1. PbYb2Se4 (Pnma): r2SCAN+rVV10 6s-projected electron count per Pb site in the occupied bands 1.9, centroid of the occupied Pb 6s PDOS (EF = 0) -6.94 eV, 6p-projected electron count per Pb site in the occupied bands 1.4, 5d-projected electron count per Yb site in the occupied bands 1.9, 4f-projected electron count per Yb site in the occupied bands 13.3, centroid of the occupied Yb 4f PDOS (EF = 0) -1.48 eV
2. tetragonal Sc5SnSe4 (I4/m, no. 87): r2SCAN 3d-projected electron count per Sc site in the occupied bands 1.9, centroid of the occupied Sc 3d PDOS (EF = 0) -3.10 eV, 5s-projected electron count per Sn site in the occupied bands 1.4, centroid of the occupied Sn 5s PDOS (EF = 0) -8.06 eV, 5p-projected electron count per Sn site in the occupied bands 3.4, centroid of the occupied Sn 5p PDOS (EF = 0) -2.30 eV
3. trigonal KHgUBr6 (P-31c, no. 163): r2SCAN+U 3p-projected electron count per K site in the occupied bands 6.0, band center ε_3p − E_VBM of occupied K states -13.36 eV, 5d-projected electron count per Hg site in the occupied bands 10, band center ε_5d − E_VBM of occupied Hg states -4.32 eV, 6d-projected electron count per U site in the occupied bands 2.5, 5f-projected electron count per U site in the occupied bands 2.7
4. trigonal Cs3SrPb2F9 (P-3m1, no. 164): r2SCAN 5p-projected electron count per Cs site in the occupied bands 5.9, band center ε_5p − E_VBM of occupied Cs states -7.48 eV, 6s-projected electron count per Pb site in the occupied bands 1.9, band center ε_6s − E_VBM of occupied Pb states -5.06 eV, 6p-projected electron count per Pb site in the occupied bands 0.7, band center ε_6p − E_VBM of occupied Pb states -4.08 eV
5. La2Ni4InGe3 (P-4m2): r2SCAN 5s-projected electron count per In site in the occupied bands 1.2, centroid of the occupied In 5s PDOS (EF = 0) -5.97 eV, 5p-projected electron count per In site in the occupied bands 2.2, centroid of the occupied In 5p PDOS (EF = 0) -3.44 eV, 4s-projected electron count per Ge site in the occupied bands 1.4, centroid of the occupied Ge 4s PDOS (EF = 0) -8.86 eV
6. monoclinic C10H18N2S2 (C2/c, no. 15): r2SCAN+rVV10 2p-projected electron count per C site in the occupied bands 2.8, band center ε_2p − E_VBM of occupied C states -5.59 eV, 1s-projected electron count per H site in the occupied bands 0.7, band center ε_1s − E_VBM of occupied H states -5.50 eV, 2p-projected electron count per N site in the occupied bands 3.1, band center ε_2p − E_VBM of occupied N states -5.88 eV
7. tetragonal YRuRhSi2 (I-4m2, no. 119): r2SCAN 4d-projected electron count per Y site in the occupied bands 2.0, centroid of the occupied Y 4d PDOS (EF = 0) -2.85 eV, 4d-projected electron count per Ru site in the occupied bands 7.5, centroid of the occupied Ru 4d PDOS (EF = 0) -2.69 eV, 4d-projected electron count per Rh site in the occupied bands 8.4, centroid of the occupied Rh 4d PDOS (EF = 0) -3.35 eV
8. monoclinic Ca2CeTaN4 (P2/m, no. 10): r2SCAN 5d-projected electron count per Ce site in the occupied bands 1.7, centroid of the occupied Ce 5d PDOS (EF = 0) -4.05 eV, 4f-projected electron count per Ce site in the occupied bands 1.0, centroid of the occupied Ce 4f PDOS (EF = 0) -1.75 eV, 5d-projected electron count per Ta site in the occupied bands 2.8, centroid of the occupied Ta 5d PDOS (EF = 0) -4.39 eV
9. cubic V2CrRu (Fm-3m, no. 225): r2SCAN 3d-projected electron count per V site in the occupied bands 3.8, centroid of the occupied V 3d PDOS (EF = 0) -2.31 eV, 3d-projected electron count per Cr site in the occupied bands 5.2, centroid of the occupied Cr 3d PDOS (EF = 0) -2.09 eV, 4d-projected electron count per Ru site in the occupied bands 7.3, centroid of the occupied Ru 4d PDOS (EF = 0) -3.60 eV
10. orthorhombic Ti3CO2 (Fddd, no. 70): r2SCAN 3d-projected electron count per Ti site in the occupied bands 2.6, centroid of the occupied Ti 3d PDOS (EF = 0) -3.55 eV, 2p-projected electron count per C site in the occupied bands 3.3, centroid of the occupied C 2p PDOS (EF = 0) -4.50 eV, 2p-projected electron count per O site in the occupied bands 5.0, centroid of the occupied O 2p PDOS (EF = 0) -7.26 eV
11. tetragonal CrPd6Te2 (I4mm, no. 107): r2SCAN 5p-projected electron count per Te site in the occupied bands 4.0, centroid of the occupied Te 5p PDOS (EF = 0) -4.14 eV
12. monoclinic NaAlAs2O7 (P21/c, no. 14): r2SCAN 3p-projected electron count per Al site in the occupied bands 0.7, band center ε_3p − E_VBM of occupied Al states -4.64 eV, 4s-projected electron count per As site in the occupied bands 0.5, band center ε_4s − E_VBM of occupied As states -8.96 eV, 4p-projected electron count per As site in the occupied bands 1.2, band center ε_4p − E_VBM of occupied As states -5.06 eV
13. monoclinic Ge2SeS (P21/m, no. 11): r2SCAN+rVV10 4s-projected electron count per Ge site in the occupied bands 1.8, band center ε_4s − E_VBM of occupied Ge states -6.88 eV, 4p-projected electron count per Ge site in the occupied bands 2.0, 4p-projected electron count per Se site in the occupied bands 4.3, band center ε_4p − E_VBM of occupied Se states -3.18 eV, 3p-projected electron count per S site in the occupied bands 4.4
14. cubic thorium (Th) (Fm-3m, no. 225): r2SCAN 6d-projected electron count per Th site in the occupied bands 2.8, centroid of the occupied Th 6d PDOS (EF = 0) -1.50 eV, 5f-projected electron count per Th site in the occupied bands 0.5, centroid of the occupied Th 5f PDOS (EF = 0) -0.79 eV
15. Rh3In (I4/mmm): r2SCAN 4d-projected electron count per Rh site in the occupied bands 8.3, centroid of the occupied Rh 4d PDOS (EF = 0) -2.62 eV, 5s-projected electron count per In site in the occupied bands 1.1, centroid of the occupied In 5s PDOS (EF = 0) -6.83 eV, 5p-projected electron count per In site in the occupied bands 2.1, centroid of the occupied In 5p PDOS (EF = 0) -3.88 eV
16. double perovskite Cs2AgCrBr6: r2SCAN+U+rVV10 4p-projected electron count per Br site in the occupied bands 5.6, band center ε_4p − E_VBM of occupied Br states -1.64 eV